Within ωB97X-D3(BJ), CuI + SiHCl3 → Cu(SiCl3) + HI (silylation, gas phase) is found to have a newly formed Cu–Si bond distance in product 1 of 2.23 Å, a Cu-Si Mayer BO (bond formed, product 1) of 1.04, a Hirshfeld partial charge on the Cu atom of the first product of 0.30 e, a H-I distance (new bond, second product) of 1.61 Å and a Mayer bond order (MBO) of the newly formed H–I bond in the second product of 0.99.